LaYCu2O4 (No. 164); SevenNet-0 (machine-learned potential); arithmetic mean of the Voigt and Reuss shear moduli: 25.07 GPa; isotropic Young's modulus in the Voigt–Reuss–Hill (VRH) scheme: 69.74 GPa; C11: 146.7 GPa; C12: 69.96 GPa; C13: 81.55 GPa; C33: 220.8 GPa
FeRhSi2 (No. 123); MACE-MPA-0 (machine-learned potential); arithmetic mean of the Voigt and Reuss shear moduli: 71.12 GPa; isotropic Young's modulus in the Voigt–Reuss–Hill (VRH) scheme: 196.6 GPa; C11: 396.9 GPa; C12: 227.9 GPa; C13: 226.5 GPa; C33: 353.9 GPa
PtRh5 (P-62m); PET-OMat-S (machine-learned potential); arithmetic mean of the Voigt and Reuss shear moduli: 78.61 GPa; isotropic Young's modulus in the Voigt–Reuss–Hill (VRH) scheme: 213.6 GPa; C11: 394.9 GPa; C12: 179.8 GPa; C13: 176.0 GPa; C33: 413.3 GPa
RuIrGa2 (No. 123); PET-OMAD-S (machine-learned potential); arithmetic mean of the Voigt and Reuss shear moduli: 91.52 GPa; isotropic Young's modulus in the Voigt–Reuss–Hill (VRH) scheme: 240.5 GPa; C11: 341.5 GPa; C12: 144.4 GPa; C13: 161.5 GPa; C33: 319.2 GPa
Cd3Hg2Zn2Te7 (R3m); Stillinger-Weber (force field); arithmetic mean of the Voigt and Reuss shear moduli: 18.34 GPa; isotropic Young's modulus in the Voigt–Reuss–Hill (VRH) scheme: 48.58 GPa; C11: 76.14 GPa; C12: 34.77 GPa; C13: 30.34 GPa; C33: 71.49 GPa
Cs4Ba3SrAs2Sb2 (No. 42); PET-OMAD-S+D3(BJ) (machine-learned potential); arithmetic mean of the Voigt and Reuss shear moduli: 5.73 GPa; isotropic Young's modulus in the Voigt–Reuss–Hill (VRH) scheme: 15.35 GPa; highest Γ-point phonon frequency of the simulation cell: 144.5 cm^-1; energy relative to the composition-weighted average of Cs2Sr2AsSb and Cs2Ba2AsSb in their P4mm forms: 3.410 meV per atom; Poisson's ratio (Hill): 0.339; longitudinal wave velocity of the polycrystalline aggregate: 2.265 km/s
chalcopyrite magnesium silicon arsenide (No. 122); r²SCAN; arithmetic mean of the Voigt and Reuss shear moduli: 32.62 GPa; isotropic Young's modulus in the Voigt–Reuss–Hill (VRH) scheme: 84.09 GPa; C11: 106.8 GPa; C12: 46.21 GPa; C13: 54.63 GPa; C33: 77.66 GPa
HfCo3Al2 (P4/mmm); SevenNet-0 (machine-learned potential); arithmetic mean of the Voigt and Reuss shear moduli: 51.63 GPa; isotropic Young's modulus in the Voigt–Reuss–Hill (VRH) scheme: 141.1 GPa; C11: 247.0 GPa; C12: 161.6 GPa; C13: 157.4 GPa; C33: 177.3 GPa
Cu2MnGeSe3Te (No. 8); PET-OMat-S (machine-learned potential); arithmetic mean of the Voigt and Reuss shear moduli: 20.16 GPa; isotropic Young's modulus in the Voigt–Reuss–Hill (VRH) scheme: 53.82 GPa; Poisson's ratio (Hill): 0.335; longitudinal wave velocity of the polycrystalline aggregate: 3.898 km/s; polycrystalline shear wave velocity: 1.943 km/s; elastic Debye temperature θD: 224.8 K
Na8Se3O (No. 221); GGA-PBEsol; arithmetic mean of the Voigt and Reuss shear moduli: 13.48 GPa; isotropic Young's modulus in the Voigt–Reuss–Hill (VRH) scheme: 34.83 GPa; highest Γ-point phonon frequency of the simulation cell: 256.0 cm^-1; Poisson's ratio (Hill): 0.292; longitudinal wave velocity of the polycrystalline aggregate: 4.159 km/s; polycrystalline shear wave velocity: 2.253 km/s
NbMoCN (No. 187); PET-OMat-S (machine-learned potential); arithmetic mean of the Voigt and Reuss shear moduli: 172.5 GPa; isotropic Young's modulus in the Voigt–Reuss–Hill (VRH) scheme: 435.3 GPa; C11: 474.8 GPa; C12: 180.8 GPa; C13: 204.1 GPa; C33: 651.5 GPa
MgZrRu4 (F-43m); PET-OMat-S (machine-learned potential); arithmetic mean of the Voigt and Reuss shear moduli: 39.62 GPa; isotropic Young's modulus in the Voigt–Reuss–Hill (VRH) scheme: 111.3 GPa; C11: 224.6 GPa; C12: 179.4 GPa; C44: 57.70 GPa; Poisson's ratio (Hill): 0.405
BiSc2AlN4 (No. 47); HSE; arithmetic mean of the Voigt and Reuss shear moduli: 113.0 GPa; isotropic Young's modulus in the Voigt–Reuss–Hill (VRH) scheme: 283.8 GPa; Poisson's ratio (Hill): 0.256; longitudinal wave velocity of the polycrystalline aggregate: 7.206 km/s; polycrystalline shear wave velocity: 4.128 km/s; elastic Debye temperature θD: 597.1 K
V3Mo2Pd (No. 123); PET-MAD-S 1.6 (machine-learned potential); arithmetic mean of the Voigt and Reuss shear moduli: 84.69 GPa; isotropic Young's modulus in the Voigt–Reuss–Hill (VRH) scheme: 220.0 GPa; C11: 298.9 GPa; C12: 139.1 GPa; C13: 115.6 GPa; C33: 301.1 GPa
LiHg2AlSe4 (No. 82); PET-MAD-S 1.6+D3(BJ) (machine-learned potential); arithmetic mean of the Voigt and Reuss shear moduli: 16.05 GPa; isotropic Young's modulus in the Voigt–Reuss–Hill (VRH) scheme: 42.97 GPa; C11: 57.27 GPa; C12: 40.05 GPa; C13: 37.04 GPa; C33: 57.55 GPa
InGa5Al2Sb8 (R3m); PET-OMAD-S (machine-learned potential); arithmetic mean of the Voigt and Reuss shear moduli: 25.06 GPa; isotropic Young's modulus in the Voigt–Reuss–Hill (VRH) scheme: 63.78 GPa; C11: 84.56 GPa; C12: 29.96 GPa; C13: 24.54 GPa; C33: 93.00 GPa